DFT results

Q: What does RPBE on rescaled r2SCAN geometries give for a freestanding [100]-oriented nanowire, 0.96 nm in diameter, of Mo₃Si (Pm3̄n) (24 atoms per unit cell, composition Mo₁₈Si₆) (remark: not checked against measurements)?
A: The formation energy per atom relative to the parent bulk crystal at 0 K is 1.031 eV per atom and the surface excess energy based on nominal area at 0 K is 2.66 J/m^2.